At the BEEF-vdW level, HgSnAsSb [R3m] shows a DOS near EF (about ±0.2 eV) of 0.127 states/eV per atom. At the LDA level, Ca4LaY3Zn4 [Cm, No. 8] (remark: doubtful: it includes the strain energy of another functional's geometry) shows a formation enthalpy of -0.14 eV/atom. At the PBEsol+DMFT level, ZrCoAl5 [P4/mmm, No. 123] shows a largest persistent d-electron local moment in the paramagnet of 0.045 μB, a largest equal-time local magnetic moment of any d shell of 1.300 μB and a quasiparticle mass enhancement of 1.075. At the HSE06+D3(BJ) level, stannic sulfide (SnS2) [R-3m, No. 166] (under uniaxial strain of +3% in the [1-100] direction) shows a theoretical band gap of 1.90 eV. When unstrained SnS2 (P-3m1) is measured, the band gap is 2.17 eV.